First-principles data

| compound | symmetry | method | calculated min. direct gap [eV] |
|---|---|---|---|
| C$_{12}$H$_{12}$Br$_{6}$N$_{6}$Re | P$\bar{1}$, triclinic | HSE06 | 2.98 |